Computed values

Q: What does HSE06 give for monoclinic Pb₅SrTe₆ in C2/m, no. 12?
A: The calculated minimum direct band gap is 1.555 eV and the harmonic mean of the directional hole effective masses is 0.198 m_e.

Task: estimate the DD-PBE0 result for BaCa2CdSi2O8 in P-3m1.
Answer: calculated minimum direct band gap 6.810 eV

Task: estimate the LDA result for La2YIn3S6 in C2/m (+2.25% biaxial strain in the (010) plane).
Answer: calculated minimum direct band gap 1.592 eV

Task: estimate the HISS result for Na2ThSb2 in P-3m1 (+0.75% shear strain between [1-100] and [11-20]) (remark: doubtful: the k-points may have missed a band edge, or a crossing of bands).
Answer: calculated minimum direct band gap 1.730 eV

Q: What does r2SCAN+rVV10 give for C8H12P4 in P-1?
A: The calculated minimum direct band gap is 2.383 eV.

Task: estimate the HSE06 result for In5AlP4Sb2 in Cm (+1% uniaxial strain along [010], other dimensions held).
Answer: calculated minimum direct band gap 0.455 eV

Measurements on unstrained CaTiO3 (orthorhombic perovskite, Pnma) find a smallest direct gap of 3.5 eV (Gamma-Gamma, approximate).
Q: What does r2SCAN give for tetragonal calcium titanium trioxide in I4/m, no. 87 (with the lattice vectors of PbTiO₃)?
A: The calculated minimum direct band gap is 3.404 eV.

Task: estimate the HSE06 result for cubic F₃HLi₄ in Pm3̄m, no. 221.
Answer: calculated minimum direct band gap 8.627 eV

Q: What does DD-r2SCANH give for rhombohedral O₈PbSe₂Tl₂ in R3̄m, no. 166?
A: The calculated minimum direct band gap is 6.310 eV.

Task: estimate the rev-vdW-DF2 result for rhombohedral Sb₂TeZn in R3m, no. 160 (remark: doubtful: the gap is so narrow that the bands may be crossed or inverted).
Answer: calculated minimum direct band gap 0.357 eV

Task: estimate the HSE06 result for trigonal MgSe₃Sr₂ in P3̄m1, no. 164 (with the lattice vectors of Sr₂MgS₃).
Answer: calculated minimum direct band gap 3.679 eV, Hill-averaged shear modulus GH 38.63 GPa, E_VRH 100.2 GPa, C11 125.2 GPa, C12 54.32 GPa and C13 64.82 GPa

Q: What does HSE06 give for triclinic Hg₂STe in P1, no. 1 (+3.6% [100] uniaxial strain)?
A: The calculated minimum direct band gap is 1.468 eV.

Task: estimate the HSE06 result for monoclinic La₄N₂O₃ in C2/m, no. 12.
Answer: calculated minimum direct band gap 2.854 eV

Task: estimate the evGW0@r2SCAN result for trigonal NbO₉Sr₃TaZn in P3m1, no. 156.
Answer: calculated minimum direct band gap 5.464 eV

Task: estimate the PBEsol result for rhombohedral Cd₃Se₂Te₂Zn in R3m, no. 160.
Answer: calculated minimum direct band gap 0.201 eV

Q: What does GW (G0W0 from r2SCAN) give for rhombohedral BiCsTe₂ in R3m, no. 160?
A: The calculated minimum direct band gap is 2.044 eV.

Q: What does HSE12 give for monoclinic Al₂O₇Ti₂ in C2/c, no. 15?
A: The calculated minimum direct band gap is 5.966 eV.

Q: What does HSE06 give for trigonal AlAsCsH in P3m1, no. 156 (biaxially strained by +0.8% in the (0001) plane)?
A: The calculated minimum direct band gap is 2.625 eV, the E_strain is 0.892 meV per atom and the average in-plane stress (σxx + σyy)/2 (tensile > 0) is 0.714 GPa.

Task: estimate the HSEsol result for triclinic C₁₀H₁₂P₂O₄ in P1̄, no. 2 (P = 0.5 GPa).
Answer: calculated minimum direct band gap 4.626 eV

Task: estimate the LDA result for tetragonal CaSe₄Sr in P4/nbm, no. 125.
Answer: calculated minimum direct band gap 1.000 eV

Q: What does SOGGA11-X give for stannite CdCu₂SiTe₄ in I4̄2m, no. 121?
A: The calculated minimum direct band gap is 2.957 eV.

Task: estimate the HSE06 result for orthorhombic BN₄Sc₃ in Imm2, no. 44.
Answer: calculated minimum direct band gap 2.806 eV

Task: estimate the DD-PBE0 result for rhombohedral KO₃RbSn₂ in R3̄m, no. 166.
Answer: calculated minimum direct band gap 2.060 eV and median photon energy of the optical transitions 5.836 eV

Task: estimate the PBE0 result for orthorhombic AsB₇N₃P₃ in Imm2, no. 44.
Answer: calculated minimum direct band gap 1.875 eV

Q: What does TASK give for monoclinic BH₅Zn in C2/c, no. 15?
A: The calculated minimum direct band gap is 3.602 eV.

Task: estimate the M06-SX result for trigonal Hf₃PtS₈ in P3̄m1, no. 164.
Answer: calculated minimum direct band gap 2.502 eV

Q: What does r2SCAN+rVV10 give for orthorhombic monochlorogermane in Cmc2₁, no. 36 (biaxially strained by -1% in the (001) plane)?
A: The calculated minimum direct band gap is 5.336 eV.

Q: What does PBEsol+D3(BJ) give for RbMg4As3 in P4/mmm?
A: The calculated minimum direct band gap is 1.242 eV.

Q: What does LDA give for Zr2SnS6 in P-3m1 (-2.4% biaxial strain in the (0001) plane)?
A: The calculated minimum direct band gap is 1.355 eV.

Task: estimate the HISS+SOC result for rhombohedral B₂N₈Sc₃Y₃ in R3m, no. 160.
Answer: calculated minimum direct band gap 2.187 eV

Task: estimate the LDA result for Ba2Sc2O5 in Pbam (at 4 GPa).
Answer: calculated minimum direct band gap 2.880 eV

Task: estimate the HSE06 result for rhombohedral Al₂GeMgO₆ in R3, no. 146 (with the lattice vectors of MgAl₂SnO₆).
Answer: calculated minimum direct band gap 5.713 eV and harmonic mean of the directional hole effective masses 2.094 m_e